Simulation summary

one Cl atom on free-standing graphene with a divacancy by r2SCAN+rVV10 (remark: r2SCAN+rVV10 missed the one such barrier measured; bonds of the sheet break open) => barrier to pass through the sheet from where it lands 1.43 eV, energy relative to the free atom (at the transition state for passing through) 0.03 eV, energy relative to ½ Cl2 (at the transition state for passing through) 1.32 eV, energy relative to an adatom on the pristine sheet (at the transition state for passing through) 0.92 eV